- product complex of the gas-phase silylation NbH3Cp2 + SiH4 → NbH3(SiH3)Cp + CpH, S = 0: ωB97X-D3(BJ) H-Si Mayer bond order (longer additional bond between the two reactants) 0.42, total Hirshfeld charge on the first reactant's atoms 0.04 e